DFT results

HSE06+D3(BJ) gives CoAsO4 [C2/m] (remark: doubtful) a hole conductivity effective mass (directional harmonic mean) of 2.762 m_e. DFT (r2SCAN) predicts that Sr4P2ClBr [P2/m] (remark: doubtful) has a hole conductivity effective mass (directional harmonic mean) of 0.979 m_e. DFT (PBEsol) gives Au3Al2RhS6 [C2/m] a hole conductivity effective mass (directional harmonic mean) of 0.600 m_e, an arithmetic mean of the Voigt and Reuss shear moduli of 33.75 GPa, a modulus of elasticity (Hill average) of 90.52 GPa, a Γ-point frequency of the computational cell's topmost phonon branch of 447.3 1/cm, a ΔH_mix relative to AuRhS2 (R-3m) and AuAlS2 (R-3m) of -34.08 meV atom⁻¹ and a VRH Poisson's ratio of 0.341. DFT (PBEsol) gives Pb3SnTi2O9 [P4mm] (remark: doubtful: it relaxed to a cell whose proportions differ from the given one's by over 8%) a hole conductivity effective mass (directional harmonic mean) of 0.568 m_e. DFT (r2SCAN) predicts that BiNbO4 [C2/c] has a hole conductivity effective mass (directional harmonic mean) of 0.753 m_e. rev-vdW-DF2 predicts that Mg2SnGeN4 [Pc] has a hole conductivity effective mass (directional harmonic mean) of 0.515 m_e. DFT (LDA) predicts that Ca2SnTe3 [Immm] has a hole conductivity effective mass (directional harmonic mean) of 0.265 m_e. DFT (PBEsol) predicts that Cs2CaH2F2 [I4/mmm] has a hole conductivity effective mass (directional harmonic mean) of 1.177 m_e, an arithmetic mean of the Voigt and Reuss shear moduli of 14.11 GPa, a modulus of elasticity (Hill average) of 35.69 GPa, a single-crystal elastic constant C11 of 65.89 GPa and a single-crystal elastic constant C12 of 16.71 GPa. DFT (r2SCAN) gives Cd5S4Te [I-4] a hole conductivity effective mass (directional harmonic mean) of 0.341 m_e. DFT (r2SCAN) predicts that CsZnInBr2Cl4 [C2] (remark: doubtful) has a hole conductivity effective mass (directional harmonic mean) of 2.703 m_e. DFT (PBEsol) gives KBa2AgBr6 [R3] (remark: doubtful) a hole conductivity effective mass (directional harmonic mean) of 4.331 m_e. BEEF-vdW predicts that Mg2In2IBr3Cl2 [Fmmm] (remark: doubtful) has a hole conductivity effective mass (directional harmonic mean) of 0.669 m_e. MS-B86bl gives K2ThI6 [P-31m] a hole conductivity effective mass (directional harmonic mean) of 1.193 m_e. DFT (r2SCAN) gives AuAlSe2O8 [C2/m] (remark: doubtful) a hole conductivity effective mass (directional harmonic mean) of 4.503 m_e. BLYP predicts that Cs4H4S2TeSe [Cm] (remark: doubtful) has a hole conductivity effective mass (directional harmonic mean) of 1.084 m_e. AM05 predicts that MgZn3Se2Te2 [Pm] has a hole conductivity effective mass (directional harmonic mean) of 0.238 m_e. r²SCAN+rVV10 predicts that CsMg2Cd2P3 [R-3m] has a hole conductivity effective mass (directional harmonic mean) of 0.198 m_e. BEEF-vdW predicts that La2TaNbSe8 [C2] (remark: doubtful: the gap is so narrow that the bands may be inverted) has a hole conductivity effective mass (directional harmonic mean) of 0.340 m_e. SOGGA11 predicts that aluminum orthoniobate (AlNbO4) [F-43m] (remark: doubtful) has a hole conductivity effective mass (directional harmonic mean) of 2.552 m_e. DFT (PBEsol) gives AgSnBr3 [P1] a hole conductivity effective mass (directional harmonic mean) of 0.824 m_e. DFT (r2SCAN) gives Ag2GaBTeSe3 [P1] a hole conductivity effective mass (directional harmonic mean) of 0.269 m_e, an arithmetic mean of the Voigt and Reuss shear moduli of 18.45 GPa, a modulus of elasticity (Hill average) of 49.35 GPa, a Γ-point frequency of the computational cell's topmost phonon branch of 539.3 1/cm, a ΔH_mix relative to Ag2GaBSe4 (I-4) and Ag2GaBTe4 (I-4) of 8.288 meV atom⁻¹ and a VRH Poisson's ratio of 0.337. DFT (PBEsol) gives Zn4Se3Te [I-42m] a hole conductivity effective mass (directional harmonic mean) of 0.205 m_e, an arithmetic mean of the Voigt and Reuss shear moduli of 27.41 GPa, a modulus of elasticity (Hill average) of 71.48 GPa, a single-crystal elastic constant C11 of 83.90 GPa, a single-crystal elastic constant C12 of 49.19 GPa and a single-crystal elastic constant C13 of 49.29 GPa. DFT (r2SCAN) predicts that LiAgPb2I6 [R3] (remark: doubtful) has a hole conductivity effective mass (directional harmonic mean) of 1.450 m_e. DFT (r2SCAN) gives Ca5SeS3Te [Cm] a hole conductivity effective mass (directional harmonic mean) of 0.521 m_e.